Calculated properties

crystal & case & method & remark & result \\
\hline
amorphous In-Ga-Zn-O (In:Ga:Zn = 1:3:6) & O atom (bonded to 1 In, 1 Ga and 2 Zn; 3.88 Å from the defect) at an O vacancy holding one H (charge -1; as H on metal; the missing O was bonded to 1 Ga and 3 Zn; nearest metals Ga at 1.8 Å, Zn at 2.0 Å, Zn at 2.0 Å, Zn at 2.6 Å and In at 3.3 Å) & LAK on r2SCAN geometries & such values missed their lab check; a learned potential made the glass; it may ionize in a larger cell; metals trap two of the electrons, and in HSE06 such forms are almost never as stable as charge +1 & ¹⁷O NMR quadrupolar coupling parameter C_Q 2.51 MHz \\
a-InGaO (In:Ga = 3:1) & O atom (bonded to 3 In and 1 Ga; 2.85 Å from the defect) at an O vacancy (charge +2; the missing O was bonded to 4 In; nearest metals In at 2.5 Å, In at 2.6 Å, In at 2.7 Å, In at 2.8 Å and Ga at 2.9 Å) & LAK on r2SCAN geometries & such values missed their lab check; a learned potential made the glass; the sign means little, as η is near 1 & ¹⁷O NMR quadrupolar coupling parameter C_Q 2.71 MHz \\
a-GaZnO (Ga:Zn = 2:1) & O atom (bonded to 2 Ga and 1 Zn at 1.81 to 2.01 Å), non-defective cell, melt-quench realization 3 & LAK on r2SCAN geometries & such values missed their lab check; a learned potential made the glass & ¹⁷O NMR quadrupolar coupling parameter C_Q 5.27 MHz \\
a-GaZnO (Ga:Zn = 1:1) & O atom (bonded to 2 Ga and 2 Zn; 2.65 Å from the defect) at interstitial H (charge +1; as a hydroxyl; nearest metals Ga at 2.4 Å, Zn at 2.6 Å, Zn at 2.6 Å, Ga at 2.6 Å and Zn at 2.7 Å) & DFT-r2SCAN & such values missed their lab check; a learned potential made the glass; the sign means little, as η is near 1 & ¹⁷O NMR quadrupolar coupling parameter C_Q 3.19 MHz; η$_{Q}$ 1 \\
amorphous In-Ga-Zn-O (In:Ga:Zn = 2:3:1) & O atom (bonded to 1 In, 1 Ga and 2 Zn; 3.85 Å from the defect) at interstitial H (charge -1; as a hydroxyl; nearest metals Ga at 2.1 Å, Ga at 2.3 Å, In at 2.4 Å, Zn at 2.7 Å and Zn at 3.2 Å) & HSE06 on r2SCAN geometries & such values missed their lab check; a learned potential made the glass; the structure isn't a minimum in HSE06; metals trap two of the electrons, and in HSE06 such forms are almost never as stable as charge +1 & ¹⁷O NMR quadrupolar coupling parameter C_Q -4.91 MHz \\
amorphous In-Ga-Zn-O (In:Ga:Zn = 1:3:2) & O atom (bonded to 2 Ga and 2 Zn; to 2 Ga and 1 Zn without the defect; 3.77 Å from the defect) at interstitial H (charge -1; as a hydroxyl; nearest metals Zn at 2.3 Å, Zn at 2.4 Å, Ga at 2.6 Å, In at 2.6 Å and In at 3.0 Å) & HSE06 on r2SCAN geometries & such values missed their lab check; a learned potential made the glass; metals trap two of the electrons, and in HSE06 such forms are almost never as stable as charge +1 & ¹⁷O NMR quadrupolar coupling parameter C_Q -3.47 MHz \\
a-InGaO (In:Ga = 1:2) & O atom (bonded to 1 In and 2 Ga; to 2 In and 2 Ga without the defect; 1.82 Å from the defect) at an O vacancy (charge +2; the missing O was bonded to 1 In and 2 Ga; nearest metals Ga at 2.1 Å, In at 2.1 Å, Ga at 2.2 Å, Ga at 2.6 Å and Ga at 3.4 Å) & DFT-r2SCAN & such values missed their lab check; a learned potential made the glass & ¹⁷O NMR quadrupolar coupling parameter C_Q 4.50 MHz; η$_{Q}$ 0.15 \\
a-InZnO (In:Zn = 5:1) & O atom (bonded to 4 In; 3.60 Å from the defect) at interstitial H (charge +1; as a hydroxyl; nearest metals Zn at 2.4 Å, In at 2.6 Å, In at 2.7 Å, In at 3.0 Å and In at 3.1 Å) & LAK on r2SCAN geometries & such values missed their lab check; a learned potential made the glass & ¹⁷O NMR quadrupolar coupling parameter C_Q 1.85 MHz \\